Computed values

* In8Se5S3 [Cm]: PBE+D3(BJ) average interlayer distance d 8.198 Å
* Sn₂SSe₃ [#7]: r²SCAN+D3(BJ) average interlayer distance d 6.168 Å
* SnPt2Se6 [C2/m]: PBE+D3(BJ) average interlayer distance d 5.606 Å
* InGa₅Te₆ [#8]: PBE+D3(BJ) average interlayer distance d 7.416 Å
* HfZrSe₂Te₂ [#10]: PBE+D3(BJ) average interlayer distance d 6.418 Å
* Zr₂SSe₂Te [#6]: PBE+D3(BJ) average interlayer distance d 6.215 Å
* W₂ReS₆ [#8]: PBE+D3(BJ) average interlayer distance d 6.041 Å
* In₂TeSe [#8]: r²SCAN+D3(BJ) average interlayer distance d 8.745 Å
* LaYC₂I₂ [#8]: PBE+D3(BJ) average interlayer distance d 10.55 Å
* TaMoS4 [Cm]: PBE+D3(BJ) average interlayer distance d 5.880 Å
* VHfS₄ [#10]: PBE+D3(BJ) average interlayer distance d 5.582 Å
* MgPb3I8 [P2/m]: PBE+D3(BJ) average interlayer distance d 6.931 Å
* CdBiO2Cl [P21/m]: PBE+D3(BJ) average interlayer distance d 5.983 Å
* Ta₂PdS₆ [#12]: PBE+D3(BJ) average interlayer distance d 5.696 Å
* InGaSeTe [Cm]: rev-vdW-DF2 average interlayer distance d 4.670 Å
* chromium(II) bromide (CrBr₂) [#12]: PBE+D3(BJ) (remark: not the ground state) average interlayer distance d 6.136 Å
* Sb4S3Te3 [Cm]: PBE+D3(BJ) average interlayer distance d 9.547 Å
* WMo2SnTe8 [Pm]: PBE+D3(BJ) average interlayer distance d 13.72 Å
* NbWS₂Te₂ [#8]: r²SCAN+D3(BJ) average interlayer distance d 6.418 Å
* VSn₂S₃Se₃ [#8]: PBE+D3(BJ) average interlayer distance d 5.753 Å
* In₆TeSe₂S₃ [#8]: PBE+D3(BJ) average interlayer distance d 8.278 Å
* HfVSe₄ [#12]: PBE+D3(BJ) average interlayer distance d 5.981 Å
* HfSnS₄ [#12]: PBE+D3(BJ) average interlayer distance d 5.800 Å
* ZnPS₃ [#12]: PBE+D3(BJ) average interlayer distance d 6.359 Å
* H₄FeMnO₄ [#10]: rVV10 (remark: not the ground state) average interlayer distance d 4.583 Å
* SnSSe [#11]: PBE+D3(BJ) average interlayer distance d 5.918 Å
* Hf₃SSe₅ [#8]: PBE+D3(BJ) average interlayer distance d 6.050 Å
* W₂S₃Se [#8]: PBE+D3(BJ) average interlayer distance d 6.130 Å
* Sb₄SeTe₅ [#12]: r²SCAN+D3(BJ) average interlayer distance d 10.26 Å
* BiSbTe3 [C2/m]: r²SCAN+D3(BJ) average interlayer distance d 10.40 Å
* HfZrNbS₆ [#8]: PBE+D3(BJ) average interlayer distance d 5.715 Å
* W₂Se₃S [#8]: r²SCAN+D3(BJ) average interlayer distance d 6.492 Å